Simulation summary

According to HSE06-D3(BJ)//r2SCAN+rVV10 with a ωB97M-V cluster correction, the etch step (*O)3Si(OCH3) + HF(g) → (*O)2SiF(OCH3) + *OH (HF breaking the Si-O back bond) on (101)-oriented α-cristobalite SiO₂ with 4.9 single surface silanol groups per square nanometer (1.63 nm² slab model) (remark: r2SCAN+rVV10 missed its lab check on barriers) has a forward barrier from the adsorbed state of 1.66 eV, an E(TS) − E(separated reactants) of 0.97 eV and an E_a,rev of 0.62 eV.